Computed values

hydroxyl-covered (1̄11) face of monoclinic-phase HfO₂ with 2.3 singly coordinated and 2.3 bridging OH species per nm², inhibitor layer of butanethiol (bound by BuSH + OH* → C4H9S* + H2O), 1.31 nm² cell by optB88-vdW//r²SCAN+rVV10 (remark: r2SCAN+rVV10 missed its lab check on layers' densities and losses; the full layer is unfavourable at 200 °C and 100 Pa) → saturation coverage (until sites run out or further molecules gain over 0.7 eV less than the first) 3.8 molecules per nm²
bare Ir(111), inhibitor layer of butanethiol (bound by BuSH → C4H9S* + ½ H2), 1.59 nm² cell by optB88-vdW//r²SCAN+rVV10 (remark: r2SCAN+rVV10 missed its lab check on layers' densities and losses) → saturation coverage (until sites run out or further molecules gain over 1.9 eV less than the first) 6.3 molecules per nm²
clean TiN(100) surface, inhibitor layer of (dimethylamino)dimethyl(3,3,3-trifluoropropyl)silane (bound by SiMe2(C2H4CF3)(NMe2) → SiC7H15NF3* + ½ H2), 1.78 nm² cell by r²SCAN+rVV10 (remark: this method missed its lab check on layers' densities and losses; this layer may not form) → saturation coverage (until sites run out or further molecules gain over 0.5 eV less than the first) 1.7 molecules per nm²
amorphous Al2O3 with 7.2 OH per nm², inhibitor layer of (3-aminopropyl)triethoxysilane (bound by APTES + H* → SiC7H18NO2* + C2H6O), 1.11 nm² cell by r²SCAN+rVV10 (remark: this method missed its lab check on layers' densities and losses; one more molecule would fit; one patch of a glass that a learned potential made; the slab has a lower form) → saturation coverage (until sites run out or further molecules gain over 0.9 eV less than the first) 0.9 molecules per nm²